DFT results

crystal, space group, system, theory, remark, result
wurtzite-derived ZnSiN2, -, P substitutional on Si (P_Si), r2SCAN with HSE06 band edges, -, (1+/0) thermodynamic transition level above the valence band edge 4.80 eV; (1+/0) thermodynamic transition level below the conduction band edge 0.05 eV
NaErCl4, P2/c, "(110) surface, ending in Cl over Cl, from the bulk band edges", r2SCAN+rVV10, 4f levels left out, electron affinity (EA) 3.23 eV